{"compound": "In3GaS4", "space_group": "R3m, #160", "method": "r2SCAN+D3(BJ)", "volume [Å³/atom]": 25.1}
{"compound": "HfTi5In2", "space_group": "Cmmm, #65", "method": "PET-OMAD-S (machine-learned potential)", "bulk modulus B0 [GPa]": 106}
{"compound": "LaInO3", "space_group": "P63/mmc", "method": "r²SCAN", "cell length a [Å]": 3.837, "lattice parameter c [Å]": 12.32, "volumetric mass density [g/cc]": 6.382, "mean distance to the closest neighbouring atom [Å]": 2.173}
{"compound": "CH2N4", "space_group": "P1, #1", "method": "r2SCAN+D3(BJ)", "minimum optical phonon frequency ω_min at the Γ point (imaginary modes negative) [cm-1]": 133.3}
{"compound": "Al6PAs2Sb3", "space_group": "P3m1, #156", "system": "(0001)-plane biaxial strain: -0.75%", "method": "SCAN+rVV10", "E_strain [meV/atom]": 1.402, "⟨σ∥⟩ (tension positive) [GPa]": -1.154}
{"compound": "Y2In3Ga3N8", "space_group": "P3m1, #156", "method": "BLYP", "remark": "doubtful: it includes the strain energy of another functional's geometry", "formation energy [eV per atom]": -0.37}
{"compound": "Sn6S2Se3Te", "space_group": "P2/m", "method": "MACE-MPA-0 (machine-learned potential)", "volume [Å³/atom]": 27.6}
{"compound": "RbBaAs", "space_group": "P4/nmm", "system": "on the lattice of RbBaSb", "method": "HSE", "calculated lowest direct bandgap [eV]": 1.055}